Calculated properties

Crystal & Symmetry & Functional & Remark & B/G ratio & Speed of longitudinal sound waves [km s⁻¹] & Transverse speed of sound [km s⁻¹] & Debye sound velocity v_D [km s⁻¹] & θ_D [K] & Minimum lattice thermal conductivity [W/(m·K)] \\
\hline
BaMg3Pd & Pm-3m & DFT (r2SCAN) & metallic, and in good metals electrons carry most of the heat & 1.96 & 4.14 & 2.28 & 2.54 & 250 & 0.53 \\
α-BiBr & C2/m & r²SCAN+rVV10 & - & 2.01 & 2.12 & 1.16 & 1.29 & 118 & 0.23 \\